First-principles data

LDA gives Cu3In2Ge (P6/mmm) a ΔEf of 0.04 eV atom⁻¹. HSE06 predicts that SrCaRu2P2 (Imma) has a density of states N(E) averaged over approximately EF ± 0.4 eV of 0.394 states/eV per atom.